MnEuO₂ in No. 166, +2% (0001) biaxial strain by r2SCAN meta-GGA (remark: not the ground state; doubtful) => density of states within about 0.2 eV of the Fermi level 0.666 states/eV per atom, spin polarisation near the Fermi level 63.80 %
SnBi₂FeO₆ in No. 8 by r2SCAN+rVV10 (remark: not the ground state) => density of states within about 0.2 eV of the Fermi level 0.124 states/eV per atom, spin polarisation near the Fermi level -67.45 %, largest spin moment on one atom 3.378 μB
PdTaGe in No. 129 by revPBE => density of states within about 0.2 eV of the Fermi level 0.655 states/eV per atom
MnCrO₄ in No. 65 by GGA-PBEsol => density of states within about 0.2 eV of the Fermi level 0.351 states/eV per atom, spin polarisation near the Fermi level -68.24 %, largest spin moment on one atom 2.404 μB
CaNa₄CS in No. 187 by TPSS (remark: doubtful) => density of states within about 0.2 eV of the Fermi level 0.113 states/eV per atom
CoNi3Si4 in Pm, +3% biaxial strain in the (100) plane, other dimensions held by DFT-LDA => density of states within about 0.2 eV of the Fermi level 0.296 states/eV per atom
SrGeCO in No. 156 by r2SCAN+rVV10 => density of states within about 0.2 eV of the Fermi level 0.932 states/eV per atom, mean Fermi velocity 2.036 10⁵ m/s
Nb2CN in Imm2, +3% biaxial strain in the (010) plane by r2SCAN meta-GGA => density of states within about 0.2 eV of the Fermi level 0.548 states/eV per atom, mean Fermi velocity 3.339 10⁵ m/s, energy relative to the unstrained cell 40.40 meV/atom, mean in-plane stress, positive in tension 18.11 GPa